DFT results

| crystal | system | theory | remark | result |
|---|---|---|---|---|
| CCHCHCHCCHC(a) → CHCCHCHCHC(a) + C(a) on the iridium (111) surface | - | rev-vdW-DF2 | not checked against measurements | ΔE_rxn (species adsorbed separately) 0.13 eV |
| clean Cu(110) | etch step XeF2(g) → F (on 2 Cu) + XeF (on 2 Cu) (XeF2 breaking its Xe-F bond), surface unit cell of 1.08 nm² | RPBE//r²SCAN+rVV10 | not checked against measurements | ΔE_rxn (separated reactants → product) -1.79 eV |
| H loss from CH2C(CH)CH2* to give CH2C(C)CH2* and H* on the N-terminated (10-11) facet of epsilon-TaN | - | optB88-vdW//rev-vdW-DF2 | not checked against measurements | ΔE_rxn (species adsorbed separately) -0.28 eV |
| amorphous WO3 surface bearing 4.1 OH groups per square nanometer, a model of the native oxide on W metal | reaction Ru(acac)2(CO)2 → Ru(acac)(CO)2* + acac* (Ru(acac)2(CO)2 = bis(acetylacetonato)dicarbonylruthenium), 1.46 nm² surface unit cell | ωB97M-V//r²SCAN+rVV10 | not checked against measurements; one patch of a glass that a learned potential made | energy change of reaction from isolated reactants to adsorbed products -0.09 eV |